First-principles data

We ran r2SCAN0 on a Sb_Si center in orthorhombic bismuth metasilicate (space group Cmc2_1, orthorhombic) (1 out of 4) (remark: doubtful) and found that its theoretical maximum gap around the Fermi energy is 2.356 eV.
We ran r2SCAN+rVV10 on Pb substituting for Sn in CaSnP2O8 (space group C2/m) (1 in 4) and found that its theoretical maximum gap around the Fermi energy is 2.779 eV and its theoretical ε(lowest unoccupied) − ε(highest occupied) is 2.779 eV.
We ran HSE on a neutral Al vacancy (site 2 of 3) in InAl5P6 (space group C222) (24-atom cell) (remark: doubtful: the cell, or its vacuum, may be too small for this result) and found that its theoretical maximum gap around the Fermi energy is 1.571 eV.
When Hg substituting for Al in AlB4N5 (space group I-4) (1 in 4) is calculated with r²SCAN, the theoretical maximum gap around the Fermi energy is 4.062 eV and the theoretical ε(lowest unoccupied) − ε(highest occupied) is 0.000 eV.
We ran r2SCAN+rVV10 on Ba6HfO8 (space group Fm-3m) and found that its theoretical maximum gap around the Fermi energy is 2.631 eV and its theoretical ε(lowest unoccupied) − ε(highest occupied) is 2.631 eV.
We ran GGA-PBEsol on a Pb_Si center in HP-clinoenstatite magnesium metasilicate (1 out of 8) (remark: doubtful) and found that its theoretical maximum gap around the Fermi energy is 2.437 eV. Measurements on undoped MgSiO3 (enstatite, Pbca) find a band gap of 8.8 eV (300 K, normal-incidence specular reflectance).
We ran HSE06+D3(BJ) on Sb2SSeTe (space group P1, triclinic) and found that its theoretical maximum gap around the Fermi energy is 0.449 eV and its theoretical ε(lowest unoccupied) − ε(highest occupied) is 0.449 eV.
When Pb substituting for Ga (4-fold site) in Ga2Se3 (space group C2/m) (1 in 12) is calculated with rVV10, the theoretical maximum gap around the Fermi energy is 0.769 eV and the theoretical ε(lowest unoccupied) − ε(highest occupied) is 0.000 eV. In the lab, undoped Ga2Se3 (phase not stated) shows a band gap of 2.0 eV.
We ran DSH on a Bi_Zn center (6-fold site) in tetragonal zinc orthotitanate (1 out of 8) (remark: doubtful) and found that its theoretical maximum gap around the Fermi energy is 2.259 eV. Experimentally, undoped Zn2TiO4 (cubic inverse spinel, Fd-3m) has an optical gap of 3.56 eV (direct Tauc plot, phase assigned within multiphase powder, diffuse reflectance Tauc plot).
We ran HISS on R-niobium(V) oxide and found that its theoretical maximum gap around the Fermi energy is 4.454 eV and its theoretical ε(lowest unoccupied) − ε(highest occupied) is 4.454 eV. As measured, Nb2O5 (phase not stated) has a band gap of 3.4 eV (approximate).
We ran DD-RSH-CAM on weberite Na2NiCrF7 (remark: not the ground state) and found that its theoretical maximum gap around the Fermi energy is 10.80 eV, its theoretical ε(lowest unoccupied) − ε(highest occupied) is 10.80 eV and its largest atomic spin magnetic moment is 2.648 μ_B.
When an I_Te center in KYTe2 (space group R-3m, rhombohedral) (1 out of 14) is calculated with HSE, the theoretical maximum gap around the Fermi energy is 2.088 eV and the theoretical ε(lowest unoccupied) − ε(highest occupied) is 0.000 eV.
When a Ta_Cu center in 3R-cuprous aluminate (6.25% Ta substitution) is calculated with HSE, the theoretical maximum gap around the Fermi energy is 0.963 eV, the theoretical ε(lowest unoccupied) − ε(highest occupied) is 0.935 eV, the total spin magnetic moment of the cell is 2 μ_B and the largest atomic spin magnetic moment is 0.657 μ_B.
When an Au_Cu center in CuNb2O6 (copper niobate) (space group P-1, triclinic) (1 out of 4) is calculated with BLYP (remark: not the ground state), the theoretical maximum gap around the Fermi energy is 1.236 eV and the theoretical ε(lowest unoccupied) − ε(highest occupied) is 0.000 eV. In experiments on undoped CuNb2O6 (phase not stated), the band gap is 1.9 eV.
We ran DD-RSH-CAM on K2BaThS4 (space group P2/m, monoclinic) and found that its theoretical maximum gap around the Fermi energy is 4.042 eV and its theoretical ε(lowest unoccupied) − ε(highest occupied) is 4.042 eV.
When a Ga_In center (site 1 of 3) in ScInN2 (space group Pm, monoclinic) (1 out of 6) is calculated with HSE, the theoretical maximum gap around the Fermi energy is 2.506 eV and the theoretical ε(lowest unoccupied) − ε(highest occupied) is 2.506 eV.